Computed values

DD-RSH-CAM gives Al replacing Zn in rhombohedral ZnInGaO4 in #160 (remark: a further charge may be stable; this method missed its lab check) a q_max (stable charge states) of 1 e and a lower end of the stable charge-state range of 0.00 e.
PBEsol on HSE06 geometries predicts that a defect pair of C replacing Si and Al replacing Si in quartz (SiO2) in #154 (charge 0, spin 1/2, about C1 symmetry, nucleus: O with 2 Si at 1.61 to 1.62 Å, 2.53 Å from the atom with the most spin) has an a_iso(¹⁷O) of -12.1 MHz, a ¹⁷O dipolar hyperfine coupling T (A∥ = a_iso + 2T) of -14.4 MHz, a ¹⁷O quadrupolar coupling constant C_Q of -4.38 MHz and a net spin within the atom's Voronoi cell of 0.084 electrons.
rev-vdW-DF2 predicts that the dissociation of adsorbed SiHF into adsorbed SiF and H on Ir(211) (remark: this method missed its lab check; the saddle is mainly another motion than the bond's breaking) has an activation energy from the adsorbed reactant of 0.06 eV.
r2SCAN+rVV10//rev-vdW-DF2 predicts that Ru(dmbd) adsorbed on Ru(10-11) (dmbd: 2,3-dimethylbutadiene) (remark: the same calculation in rev-vdW-DF2 missed its lab check) has a formation energy referenced to solid Ru and gas-phase CH4 and H2 of 4.44 eV.
DFT (r2SCAN) predicts that diffusion of the Al interstitial or interstitialcy along the Σ13 (510)[001] symmetric tilt grain boundary in diamond-cubic Si (charge +1) (remark: not checked against measurements; no finite-size charge correction; not relaxed in its magnetic state) has an excess migration barrier over bulk for the easiest direction of 0.10 eV.
r2SCAN+rVV10 predicts that an O atom (bonded to C, and to Hf of the surface; O-C 1.17 Å, O-surface Hf 2.49 Å; one of 2 alike) of intact adsorbed W(CO)6 on hydroxylated monoclinic HfO2 (-111) facet with 2.3 terminal OH and 2.3 μ-OH groups per nm² (adsorption density 0.76 nm⁻²) (remark: a bond of the surface opens) has a height h above the top non-H atom of the adsorbate-free slab of 0.6 Å.
rev-vdW-DF2 predicts that Mo(321) with adsorbed AlF2 (remark: this method missed its lab check) has a formation energy referenced to solid Al and gas-phase HF and H2 of -4.62 eV.